Formula	Space group	Method	Result
Pd5Tl	P-62m	r2SCAN	bulk modulus 161 GPa
CdTi2O5	No. 63	r2SCAN	theoretical least direct gap 3.16 eV
IrSeI	Pnma	HSE06	theoretical band gap 1.34 eV
SrNi5Ge2Si	No. 63	r2SCAN	density 6.99 g/cm³; cohesive energy 4.63 eV/atom; states at Fermi level 0.457 per eV per atom
BaPd4Ge4	No. 87	r2SCAN	energy above competing phases 40 meV/atom; states at Fermi level 0.29 per eV per atom
PtGeS	Pca21	r2SCAN+rVV10	formation energy -0.69 eV/atom
FeCo2	I4/mmm	r2SCAN	density 8.55 g/cm³; energy above competing phases 7 meV/atom; cohesive energy 4.85 eV/atom; states at Fermi level 0.62 per eV per atom
YBO3	No. 62	HSE06	theoretical least direct gap 6.54 eV